At the r²SCAN+U level, Hf<sub>3</sub>Fe<sub>4</sub>LuO<sub>12</sub> (Pc) shows a ρ of 8.25 g/cc and an energy relative to the most stable decomposition products of 48 meV per atom.

At the r²SCAN level, (H3O)CoBr3 (P63) shows a ρ of 3.60 g/cc and an atomization energy per atom of 3.05 eV atom⁻¹.

At the r²SCAN level, Co<sub>8</sub>Mn<sub>3</sub>Si<sub>5</sub> (Pm-3m) shows a ρ of 7.46 g/cc, an energy relative to the most stable decomposition products of 5 meV per atom, an atomization energy per atom of 4.91 eV atom⁻¹ and a total density of states (TDOS) at E<sub>F</sub> of 0.19 per eV per atom.

According to r²SCAN+U, 4H-BaMnO3 (P63/mmc) has a ρ of 6.26 g/cc and an energy relative to the most stable decomposition products of 10 meV per atom. In experiments on BaMnO3 (β, hexagonal, P63/mmc), the density is 6.11 g/cm³ (X-ray density).

At the r²SCAN+U level, Ca2CrOsO6 (P21/m) shows a ρ of 6.21 g/cc and an energy relative to the most stable decomposition products of 26 meV per atom.

According to GGA-PBE, SrSO4 (I41/amd) has a ρ of 3.48 g/cc, an energy relative to the most stable decomposition products of 40 meV per atom and an atomization energy per atom of 5.04 eV atom⁻¹. As measured, SrSO4 (celestine, Pnma) has a density of 4 g/cm³.

According to rev-vdW-DF2, indium sulfide iodide (P3m1) has a ρ of 4.70 g/cc and an energy relative to the most stable decomposition products of 61 meV per atom. As measured, InSI (tetragonal) has a density of 4.11 g/cm³ (experimental density, not X-ray).

At the r²SCAN level, PdZnK<sub>2</sub>F<sub>6</sub> (Fm-3m) shows a ρ of 4.19 g/cc, an energy relative to the most stable decomposition products of 17 meV per atom and an atomization energy per atom of 3.72 eV atom⁻¹.